Computed values

Formula & Symmetry & Case & Theory & Remark & Result \\
\hline
HfBe$_2$ & P6/mmm & - & HSE & - & density of states within about 0.2 eV of the Fermi level 0.405 states/eV per atom; mean Fermi velocity 6.632 10⁵ m/s \\
CoBa$_2$N$_2$ & I4/mmm & - & GGA-PBEsol & - & density of states within about 0.2 eV of the Fermi level 0.611 states/eV per atom; spin polarisation near the Fermi level 84.85 %; largest spin moment on one atom 0.786 μB; magnetocrystalline anisotropy (positive for an easy axis) 0.038 meV/atom; magnetocrystalline anisotropy per volume (positive for an easy axis) 0.296 MJ/m³; orbital moment of the most magnetic element -0.007 μB \\
AlB2-type uranium disilicide & - & - & mTASK & - & density of states within about 0.2 eV of the Fermi level 1.181 states/eV per atom; mean Fermi velocity 2.730 10⁵ m/s; spin polarisation near the Fermi level 49.08 %; largest spin moment on one atom 2.220 μB \\
GaAlAsSb & Cm & (010) surface, 10.6 Å film & LDA & doubtful & density of states within about 0.2 eV of the Fermi level 0.353 states/eV per atom \\
AlCuIrHf & F$\bar{4}$3m & (110) surface plane, d$_{slab}$ = 4.4 Å & r2SCAN-L & - & density of states within about 0.2 eV of the Fermi level 0.964 states/eV per atom \\
Ni2H & P-3m1 & - & MVS & - & density of states within about 0.2 eV of the Fermi level 1.359 states/eV per atom; mean Fermi velocity 1.924 10⁵ m/s; spin polarisation near the Fermi level -79.99 %; largest spin moment on one atom 0.516 μB \\
L12 Ru$_3$Nb & - & (311) surface plane, d$_{slab}$ = 7.0 Å & GGA-PBEsol & - & density of states within about 0.2 eV of the Fermi level 1.111 states/eV per atom \\
Zr$_4$N & - & (110)-oriented film, ≈11-Å-thick layer & GGA-PBEsol & - & density of states within about 0.2 eV of the Fermi level 0.972 states/eV per atom \\
Ni$_2$PdTi$_2$ & P4/mbm & (100) surface plane, d$_{slab}$ = 10.1 Å & AM05 & - & density of states within about 0.2 eV of the Fermi level 0.819 states/eV per atom \\
Ge2SbSe3 & P21/m & sheet, 2 layers & rMS-RPBEl & - & density of states within about 0.2 eV of the Fermi level 0.202 states/eV per atom \\
AgPSe & Pnma & (100) surface plane, d$_{slab}$ = 18.4 Å & LDA & - & density of states within about 0.2 eV of the Fermi level 0.149 states/eV per atom \\
Ir$_4$TiSc$_3$ & P4/mmm & - & r²SCAN & - & density of states within about 0.2 eV of the Fermi level 0.424 states/eV per atom \\
SrYPt2P2 & P-3m1 & (11-20) surface, 6.1 Å film & r2SCAN+SOC & - & density of states within about 0.2 eV of the Fermi level 0.740 states/eV per atom \\
BaSr2Ca3 & P4/mmm & (110) surface, 9.7 Å film & r²SCAN & - & density of states within about 0.2 eV of the Fermi level 1.483 states/eV per atom \\
Cu$_2$YLiP$_2$ & - & (10$\bar{1}$0)-oriented film, around 14 angstroms thick, outermost copper swapped out for gold & rMS-RPBEl & - & density of states within about 0.2 eV of the Fermi level 0.144 states/eV per atom \\
Cu2ZnAl2 & Pmmn & (100) surface, 8.1 Å film & HSE & - & density of states within about 0.2 eV of the Fermi level 0.286 states/eV per atom \\
IrRb$_2$O$_2$F$_4$ & C2/m & (110) surface plane, d$_{slab}$ = 5.2 Å & LDA & - & density of states within about 0.2 eV of the Fermi level 0.593 states/eV per atom; spin polarisation near the Fermi level 98.05 %; largest spin moment on one atom 0.396 μB \\
VTi$_2$Ge$_2$ & P4/mbm & - & BEEF-vdW & - & density of states within about 0.2 eV of the Fermi level 0.596 states/eV per atom \\
Ni$_2$RhTe$_6$ & P$\bar{3}$1m & (10$\bar{1}$0) surface plane, d$_{slab}$ = 17.5 Å & GGA-PBEsol & - & density of states within about 0.2 eV of the Fermi level 0.525 states/eV per atom \\
Sn$_2$Ir$_2$Ba & I4/mmm & (100) surface plane, d$_{slab}$ = 4.4 Å & BEEF-vdW & - & density of states within about 0.2 eV of the Fermi level 0.757 states/eV per atom \\
Ni$_5$Fe & P4/mmm & (110) surface plane, d$_{slab}$ = 3.5 Å & r2SCAN+rVV10 & - & density of states within about 0.2 eV of the Fermi level 1.088 states/eV per atom; spin polarisation near the Fermi level -66.32 %; largest spin moment on one atom 3.331 μB \\
Zr$_2$Ge & I4/mcm & (101) surface plane, d$_{slab}$ = 10.4 Å & r²SCAN & - & density of states within about 0.2 eV of the Fermi level 0.698 states/eV per atom \\
LaCa$_2$N$_2$ & R$\bar{3}$m & (11$\bar{2}$0) surface plane, d$_{slab}$ = 3.7 Å & HSE & - & density of states within about 0.2 eV of the Fermi level 0.192 states/eV per atom \\
Ti3Mo3Ge2Si & P-62m & - & GGA-PBEsol & - & density of states within about 0.2 eV of the Fermi level 0.827 states/eV per atom; shear modulus (Hill average) 80.49 GPa; Young's modulus (Hill average) 211.3 GPa; elastic constant C11 305.7 GPa; elastic constant C12 155.3 GPa; elastic constant C13 127.1 GPa \\